Formula	Space group	Case	Theory	Remark	Surface energy [J/m2]
(11-20)-oriented Ge3C surface	R-3m	7.3 Å slab	GGA-PBEsol	-	0.79
(110)-oriented ordered LaSe0.8S0.2 surface	I4/mmm	6.0 Å slab	GGA-PBEsol	-	0.57
Cu11Al intermetallic	P-62m	(10-10)-oriented surface, 11.4 Å slab	r²SCAN	-	1.84
TaSnSe2	P-6m2	(11-20) surface, 6.8 Å film	MACE-MPA-0 (machine-learned potential)	-	0.69
(100)-oriented AgNaN2O4 surface	Fdd2	7.7 Å slab	r²SCAN	doubtful: it includes the strain energy of another functional's geometry	0.18
Ni2P2O7	C2/m	(110) surface, 14.9 Å film	r2SCAN+rVV10	not the ground state; doubtful: it includes the strain energy of another functional's geometry	0.79
(110)-oriented Zr4NO surface	I41md	8.0 Å slab	WC	doubtful: it includes the strain energy of another functional's geometry	2.60
magnesium iron fluoride (MgFeF4)	C2/c	(001)-oriented surface, 7.1 Å slab	r2SCAN+rVV10	doubtful: it includes the strain energy of another functional's geometry	0.77
calcium nickel carbide (Ca2NiC2)	P-3m1	(010)-oriented surface, 4.4 Å slab	vdW-DF-C09	doubtful: it includes the strain energy of another functional's geometry	1.05
Ti3Sn intermetallic	I4/mmm	(100)-oriented surface, 8.0 Å slab	GGA-PBEsol	-	1.79
Sr2Cu intermetallic	Pnma	(010)-oriented surface, 8.6 Å slab	r2SCAN+SOC	doubtful: it includes the strain energy of another functional's geometry	0.56
hafnium zirconium niobium nitride (HfZr2NbN4)	P4/mmm	(110)-oriented surface, 11.2 Å slab	r2SCAN+D3(BJ)-ATM	-	1.74
Ni3Ga2Al	P4/mmm	(110) surface, 6.1 Å film	r²SCAN	-	1.40
Ba2CaIn2Sb4	C2/m	(010) surface, 7.7 Å film	GGA-PBEsol	-	0.60
Ni2Cu intermetallic	C2/c	(001)-oriented surface, 6.1 Å slab	HSE06	doubtful: it includes the strain energy of another functional's geometry	1.20
PtZn3 intermetallic	I4/mmm	(100)-oriented surface, 3.7 Å slab	MACE-MPA-0 (machine-learned potential)	-	0.95
Pt3Cu4 intermetallic	C2/m	(100)-oriented surface, 15.6 Å slab	HSE06	doubtful: it includes the strain energy of another functional's geometry	1.62
FeCo3 intermetallic	P-3m1	(10-10)-oriented surface, 6.4 Å slab	SevenNet-l3i5 (machine-learned potential)	-	2.23
Zr2Zn3	P4/mbm	(100) surface, 12.9 Å film	MACE-MPA-0 (machine-learned potential)	-	1.61
Y3Te2Se	I4/mmm	(001) surface, 9.1 Å film	GAM	doubtful: it includes the strain energy of another functional's geometry	0.00
Ti2NbPd8 intermetallic	C2/m	(001)-oriented surface, 12.0 Å slab	GGA-PBEsol	-	2.04
Ba4PBiO	I4mm	(100) surface, 7.7 Å film	MACE-MPA-0 (machine-learned potential)	-	0.42
lanthanum platinum selenide (La2PtSe)	P63/mmc	(11-20)-oriented surface, 4.1 Å slab	PET-OMAD-S (machine-learned potential)	-	0.75
Hf4CuZn3 intermetallic	P4/mmm	(110)-oriented surface, 11.4 Å slab	HSE06	doubtful: it includes the strain energy of another functional's geometry	1.90